DFT results

CH₃CH(CH₃)OH adsorbed on the Ru(0001) surface precovered with 5.9 × 10^14 CH₃/cm², surface cell area 1.02 nm² by rev-vdW-DF2 (remark: this method missed its lab check on clean surfaces) -> ΔE_ads (negative for stable adsorption) -0.59 eV, change in adsorption energy relative to the clean surface (positive = weaker binding) 0.32 eV
OH adsorbed on the bare (111) facet of Au, molecular adsorption, coverage 0.86 nm⁻² by r²SCAN+rVV10 (remark: this method missed its lab check; the real surface's reconstruction is left out) -> binding energy to the surface (negative if bound) -2.09 eV
SiH3(NMe2) adsorbed on fluorinated anatase TiO2(001), with 4.7 terminal F per nm², molecular adsorption, coverage 0.78 nm⁻² by HSE06-D3//r²SCAN+rVV10 (remark: not checked against measurements; the real surface's reconstruction is left out) -> binding energy to the surface (negative if bound) -1.46 eV
trimethylgallium adsorbed on clean IrO₂(110), molecular adsorption, coverage 0.83 nm⁻² by r²SCAN+rVV10 (remark: this method missed its lab check; distant slab atoms move, so it may depend on the cell's size; the thin slab distorts; at best metastable, as a reacted form is lower in r2SCAN+rVV10) -> binding energy to the surface (negative if bound) -2.19 eV
Hf(NEtMe)4 adsorbed on hydroxylated wurtzite ZnO(0001), with 5.6 bridging OH per nm², molecular adsorption, coverage 0.69 nm⁻² by ωB97M-V//r²SCAN+rVV10 (remark: not checked against measurements; the slab has an unscreened polarization field; a bond of the surface opens) -> binding energy to the surface (negative if bound) -3.00 eV
EtOH adsorbed on 4H-SiC(000-1), with one H on each top C atom, molecular adsorption, coverage 1.02 nm⁻² by r²SCAN+rVV10 (remark: not checked against measurements) -> binding energy to the surface (negative if bound) -0.28 eV
adsorbed CH₃CH₂I on the rhodium (111) surface already bearing 1.9 methylcyclopentadienyl groups per square nanometer, surface cell area 1.57 nm² by rev-vdW-DF2 (remark: this method missed its lab check on clean surfaces) -> ΔE_ads (negative for stable adsorption) -1.15 eV
SiH₄* on Si-terminated RhSi(011) (MnP prototype, b < a < c) at a preadsorbed Cl coverage of 8.8 nm⁻², surface cell area 1.58 nm² by RPBE//rev-vdW-DF2 (remark: the same calculation in rev-vdW-DF2 missed its lab check on clean surfaces) -> ΔE_ads (negative for stable adsorption) 0.23 eV
CH₃CH(CH₂)CH₃-precovered (2.8 nm⁻²), Al-terminated RuAl(100) with adsorbed RuCl₄, surface cell area 1.07 nm² by r²SCAN+rVV10//rev-vdW-DF2 (remark: the same calculation in rev-vdW-DF2 missed its lab check on clean surfaces; the layer rearranges into a higher form than its reference, and a lower one may exist; may be bound too weakly, as this method favours another spin) -> ΔE_ads (negative for stable adsorption) -5.80 eV, change in adsorption energy relative to the clean surface (positive = weaker binding) 1.25 eV
SiH2(NEt2)2 adsorbed on Si(100)-(2×1), with one NH2 and one H on each dimer, and every NH2 on the same side of the row, molecular adsorption, coverage 0.42 nm⁻² by RPBE-D3//r²SCAN+rVV10 (remark: not checked against measurements) -> binding energy to the surface (negative if bound) -0.62 eV
atomic N adsorbed on chlorinated α-Al2O3(0001), with 5.1 terminal Cl and 5.1 bridging OH per nm², surface concentration 0.73E14 cm-2 by r²SCAN+rVV10 in VASP (remark: not checked against measurements; at best metastable, as a reacted form is lower in r2SCAN+rVV10) -> binding energy to the surface (negative if bound) -0.08 eV, adsorption energy relative to ½ N₂ 4.70 eV
Si₃H₈* on Si-terminated tetragonal WSi₂(112) with F* preadsorbed at 14.5 nm⁻², surface cell area 1.24 nm² by r²SCAN+rVV10//rev-vdW-DF2 (remark: the same calculation in rev-vdW-DF2 missed its lab check on clean surfaces; the surface itself rearranges; the layer rearranges into a lower form than its reference; the layer has a lower arrangement that the search missed; may include a further rebuilding of the surface) -> ΔE_ads (negative for stable adsorption) -0.41 eV, change in adsorption energy relative to the clean surface (positive = weaker binding) 0.11 eV